Calculated properties

| formula | functional | result |
|---|---|---|
| the gas-phase addition Mo((CH3)3CN)2Cl2 + BCl3 → Mo(BCl2NC(CH3)3)((CH3)3CN)Cl3 | ωB97X-D3(BJ) | Hirshfeld partial charge on Mo in the reaction product 0.72 e; Hirshfeld partial charge on B in the reaction product 0.18 e |
| gas-phase insertion MoH2(EtCp)2 + SiH2 → MoH(EtCp)2(SiH3) | ωB97X-D3(BJ) | Hirshfeld partial charge on Mo in the reaction product 0.32 e; Hirshfeld partial charge on Si in the reaction product 0.07 e |